PBE gives the (110) surface of tetragonal LaC2 (space group I4/mmm) (8.4 Å film) a work function of 2.45 eV.

LDA predicts that the (11-20) surface of Nb3W2Mo (space group P3m1) (4.6 Å thick film) has a work function of 4.67 eV.